Computed values

We ran HSE06 on r²SCAN geometries on an O atom (bonded to 1 In and 2 Ga; 2.70 Å from the defect) at interstitial H (charge -1; as H on metal; nearest metals In at 1.8 Å, Ga at 2.7 Å, Ga at 2.7 Å, Zn at 2.8 Å and Zn at 2.9 Å) in amorphous 1:3:2 indium-gallium-zinc oxide (remark: such values missed their lab check; a learned potential made the glass; usually not the lowest form at this charge) and found that its ¹⁷O QCC (C_Q) is 5.89 MHz.
We ran r²SCAN molecular dynamics on the recoil ejection of SiCl3 from the surface of H/Si0.5Ge0.5(100)-(2×1) (1 H per dimer atom) + HCl (3.3 nm⁻²) (SiCl3 launched as a whole with 4.139 eV along the outward normal, its Si having 1 bond to surface Ge and lying 1.19 Å below the outermost atom, 1.22 nm² surface cell, T = 0 K, single trajectory) and found that its maximum retarding force on the recoiling SiCl3 fragment is 1.93 eV/Å, its vertical displacement of SiCl3 at maximum force is 0.860 Å, its ejection angle from the surface normal as the SiCl3 clears the surface is 8 deg, its parallel kinetic energy E_∥ of SiCl3 on clearing the surface is 0.01 eV, its rotation-vibration kinetic energy of the SiCl3 fragment as it breaks free of the surface is 0.11 eV and its slab KE as the SiCl3 fragment clears the surface is 0.43 eV.
When polar orthorhombic (Pca21) ZrO2 with Cd on 6.25% of the cation sites and compensating vacancies on 3.12% of the O sites (stress-free, one quasi-random Zr30Cd2O62 cell) is calculated with PBEsol (remark: not checked against measurements), the arithmetic mean of the Voigt and Reuss bulk moduli is 196 GPa and the polycrystalline shear modulus in the Hill approximation is 89 GPa.
We ran r²SCAN on a Ga atom (neighbours O at 1.88, 1.90 and 1.90 Å; nearest metal Ga at 2.83 Å; 1.98 Å from the defect) with the most spin in its sphere at an O vacancy (charge +1; the missing O was bonded to 3 Ga; nearest metals Ga at 2.0 Å, Ga at 2.4 Å, Ga at 2.5 Å, Ga at 3.1 Å and Zn at 3.5 Å) in gallium zinc oxide (amorphous, 5 Ga per 1 Zn) (remark: not checked against measurements; a learned potential made the glass; this method's Ga and In couplings were 30 to 70% too small in two measured radicals; the isotropic part lacks core polarization; this form is never the stable one in HSE06) and found that its a_iso for ⁶⁹Ga is 3844 MHz, its principal ⁶⁹Ga hyperfine coupling constant of smallest magnitude is 3764 MHz, its ⁶⁹Ga hyperfine tensor eigenvalue of second-largest magnitude is 3765 MHz and its ⁶⁹Ga hyperfine principal value (largest in magnitude) is 4003 MHz.
When one CH4 molecule in amorphous hydrogenated silicon carbide (a-SiC:H) containing 42 at.% hydrogen (Si40C44H60 model) (in the ring of 10 Si and 10 C atoms forming one cell's bottleneck, centred 1.29 Å from the nearest atom of the undisturbed network, closest approach 1.69 Å (H to H)) is calculated with transition-state theory on r²SCAN+rVV10 (remark: not checked against measurements; the glass is a bond-switching model; uncertain by an order of magnitude or more; a real film may be far more permeable), the decadic logarithm of the gas permeability coefficient in mol·m⁻¹·s⁻¹·Pa⁻¹ for that cell at infinite dilution and 25 °C is -63.0, the decadic logarithm of the gas permeability coefficient in mol·m⁻¹·s⁻¹·Pa⁻¹ for that cell at infinite dilution and 200 °C is -45.5 and the decadic logarithm of the gas permeability coefficient in mol·m⁻¹·s⁻¹·Pa⁻¹ for that cell at infinite dilution and 400 °C is -36.6.
We ran rev-vdW-DF2 on N penetration into Ru(0001) (nitrogen at 1.7 atoms per nm², moving from its lowest energy minimum at depths up to 2.15 Å to its lowest at depths of 2.15 to 4.3 Å) and found that its effective barrier for the overall process, ZPE not included is 2.48 eV, its change in the energy barrier on including zero-point energy is -0.02 eV and its ν_0(300 °C) is 8.1e+12 s⁻¹.
We ran r²SCAN+rVV10 on w-Al0.667Zn0.167Ti0.167N with a 180° domain wall on (10-10) (zigzag inversion domain boundary (IDB*), single random configuration of 216 sites) and found that its average bond length of Al in the domain interior is 1.895 Å, its average bond length of Zn in the domain interior is 2.028 Å, its average bond length of Ti in the domain interior is 1.927 Å, its l_av(Al), domain wall is 1.891 Å, its l_av(Zn), domain wall is 2.021 Å and its l_av(Ti), domain wall is 1.938 Å.
We ran r²SCAN on decohesion between adjacent (110) planes in InP [F-43m, no. 216] (cleavage across an interplanar gap of 2.09 Å, exposing In and P atoms on each side) and found that its energy per unit area to pull the two half-crystals rigidly apart by 0.15 Å is 0.058 J/m^2, its energy per unit area to pull the two half-crystals rigidly apart by 0.3 Å is 0.201 J/m^2, its energy per unit area to pull the two half-crystals rigidly apart by 0.45 Å is 0.391 J/m^2, its energy per unit area to pull the two half-crystals rigidly apart by 0.6 Å is 0.604 J/m^2, its energy per unit area to pull the two half-crystals rigidly apart by 0.64 Å is 0.662 J/m^2 and its energy per unit area to pull the two half-crystals rigidly apart by 0.8 Å is 0.891 J/m^2.